When Fr$_2$TlBr$_3$ (space group No. 12) is calculated with r²SCAN+rVV10, the mean Bader charge (Fr) is 0.84 e, the mean Bader charge (Tl) is 0.68 e and the mean Bader charge (Br) is -0.79 e. We ran r²SCAN on ordered Hf$_{0.5}$Zr$_{1.5}$Ag (space group No. 99) and found that its mean Bader charge (Ag) is -1.20 e. When FeIrAs$_4$ (space group No. 10) is calculated with r²SCAN, the mean Bader charge (Fe) is 0.33 e, the mean Bader charge (Ir) is -0.25 e and the mean Bader charge (As) is -0.02 e. When BaZn$_2$AlSn (space group No. 107) is calculated with r²SCAN, the mean Bader charge (Ba) is 1.21 e, the mean Bader charge (Zn) is -0.42 e, the mean Bader charge (Al) is 0.52 e and the mean Bader charge (Sn) is -0.90 e. We ran r²SCAN+U on Y2NiMnO6 (space group P21/c) and found that its mean Bader charge (Y) is 2.25 e, its mean Bader charge (Ni) is 1.33 e, its mean Bader charge (Mn) is 1.98 e and its mean Bader charge (O) is -1.30 e. We ran r²SCAN on ThP$_4$O$_{12}$ (space group No. 2) and found that its mean Bader charge (Th) is 3.06 e, its mean Bader charge (P) is 3.90 e and its mean Bader charge (O) is -1.55 e. We ran r²SCAN+rVV10 on Cu$_2$InTe$_2$S (space group No. 9) and found that its mean Bader charge (Cu) is 0.37 e, its mean Bader charge (In) is 0.91 e, its mean Bader charge (Te) is -0.41 e and its mean Bader charge (S) is -0.83 e. We ran r²SCAN on Sc2Ni2Sn (space group Immm) and found that its mean Bader charge (Sc) is 1.51 e, its mean Bader charge (Ni) is -1.09 e and its mean Bader charge (Sn) is -0.86 e. When La2MnSi2 (space group C2/m) is calculated with r²SCAN, the mean Bader charge (La) is 1.27 e, the mean Bader charge (Mn) is 0.26 e and the mean Bader charge (Si) is -1.40 e. When C$_{13}$H$_{16}$N$_2$O$_6$ (space group No. 2) is calculated with r²SCAN+rVV10, the mean Bader charge (C) is 0.49 e, the mean Bader charge (H) is 0.05 e, the mean Bader charge (O) is -1.01 e and the mean Bader charge (N) is -0.57 e. When Pb$_2$CrCl$_6$ (space group No. 14) is calculated with r²SCAN+U+rVV10, the mean Bader charge (Pb) is 1.36 e, the mean Bader charge (Cr) is 1.39 e and the mean Bader charge (Cl) is -0.69 e. When Ca$_5$LaIn$_3$ (space group No. 193) is calculated with r²SCAN, the mean Bader charge (Ca) is 1.23 e, the mean Bader charge (La) is 0.99 e and the mean Bader charge (In) is -2.39 e. We ran r²SCAN on HfCuGe (space group No. 139) and found that its mean Bader charge (Hf) is 1.49 e, its mean Bader charge (Cu) is -0.22 e and its mean Bader charge (Ge) is -1.27 e. When ScPt2Zn2 (space group P21/m) is calculated with r²SCAN, the mean Bader charge (Sc) is 1.66 e, the mean Bader charge (Pt) is -1.14 e and the mean Bader charge (Zn) is 0.31 e. We ran r²SCAN on CaYCuAg (space group No. 216) and found that its mean Bader charge (Ca) is 1.31 e, its mean Bader charge (Y) is 1.53 e, its mean Bader charge (Cu) is -1.33 e and its mean Bader charge (Ag) is -1.51 e. When Co3O5F (space group P2/m) is calculated with r²SCAN+U, the mean Bader charge (Co) is 1.67 e, the mean Bader charge (O) is -0.87 e and the mean Bader charge (F) is -0.67 e. When C$_{13}$H$_{13}$Cl$_2$NO (space group No. 4) is calculated with r²SCAN+rVV10, the mean Bader charge (C) is 0.09 e, the mean Bader charge (H) is 0.05 e, the mean Bader charge (O) is -0.73 e, the mean Bader charge (N) is -0.55 e and the mean Bader charge (Cl) is -0.24 e. We ran r²SCAN on Sc2Ru5P3 (space group Cmc21) and found that its mean Bader charge (Sc) is 1.57 e, its mean Bader charge (Ru) is -0.30 e and its mean Bader charge (P) is -0.54 e. When C5H6BrClN4 (space group C2/c) is calculated with r²SCAN+rVV10, the mean Bader charge (C) is 0.78 e, the mean Bader charge (H) is 0.26 e, the mean Bader charge (N) is -1.30 e, the mean Bader charge (Br) is -0.03 e and the mean Bader charge (Cl) is -0.23 e. When RbScGeS$_3$ (space group No. 11) is calculated with r²SCAN+rVV10, the mean Bader charge (Rb) is 0.83 e, the mean Bader charge (Sc) is 1.87 e, the mean Bader charge (Ge) is 0.75 e and the mean Bader charge (S) is -1.15 e. We ran r²SCAN+rVV10 on La$_6$SbSe$_3$S$_2$ (space group No. 12) and found that its mean Bader charge (La) is 1.55 e, its mean Bader charge (Sb) is -1.67 e, its mean Bader charge (Se) is -1.48 e and its mean Bader charge (S) is -1.60 e. When K2CdTl3 (space group Cm) is calculated with r²SCAN, the mean Bader charge (K) is 0.74 e, the mean Bader charge (Cd) is -0.23 e and the mean Bader charge (Tl) is -0.42 e. When ZrPt2Al4 (space group Pnma) is calculated with r²SCAN, the mean Bader charge (Zr) is 1.43 e, the mean Bader charge (Pt) is -4.02 e and the mean Bader charge (Al) is 1.65 e. When BaSrMgSbAs (space group No. 36) is calculated with r²SCAN+rVV10, the mean Bader charge (Ba) is 1.24 e, the mean Bader charge (Sr) is 1.43 e, the mean Bader charge (Mg) is 1.52 e, the mean Bader charge (Sb) is -2.02 e and the mean Bader charge (As) is -2.17 e. When Be2Sn2AsP3 (space group C2) is calculated with r²SCAN, the mean Bader charge (Be) is 1.60 e, the mean Bader charge (Sn) is 0.96 e, the mean Bader charge (As) is -1.14 e and the mean Bader charge (P) is -1.32 e. We ran r²SCAN on Zr$_2$CoRh (space group No. 26) and found that its mean Bader charge (Zr) is 1.47 e, its mean Bader charge (Co) is -1.27 e and its mean Bader charge (Rh) is -1.67 e. We ran r²SCAN+rVV10 on CsCl-type neptunium monotelluride and found that its mean Bader charge (Np) is 1.17 e and its mean Bader charge (Te) is -1.17 e. When Sc$_5$Mg$_2$Ni$_2$Au (space group No. 127) is calculated with r²SCAN, the mean Bader charge (Sc) is 1.36 e, the mean Bader charge (Mg) is 0.62 e, the mean Bader charge (Ni) is -2.85 e and the mean Bader charge (Au) is -2.35 e. We ran r²SCAN+U on AcV3(BO3)4 (space group R3) and found that its mean Bader charge (Ac) is 2.36 e, its mean Bader charge (V) is 2.03 e, its mean Bader charge (B) is 2.42 e and its mean Bader charge (O) is -1.51 e. We ran r²SCAN+rVV10 on C26H16N8O4 (space group P-1) and found that its mean Bader charge (C) is 0.43 e, its mean Bader charge (H) is 0.26 e, its mean Bader charge (O) is -1.20 e and its mean Bader charge (N) is -1.32 e. We ran r²SCAN on HfRhIn (space group P-62m) and found that its mean Bader charge (Hf) is 1.59 e, its mean Bader charge (Rh) is -1.51 e and its mean Bader charge (In) is -0.07 e. We ran r²SCAN on Ni$_6$B$_2$As (space group No. 71) and found that its mean Bader charge (Ni) is 0.11 e, its mean Bader charge (B) is -0.22 e and its mean Bader charge (As) is -0.22 e.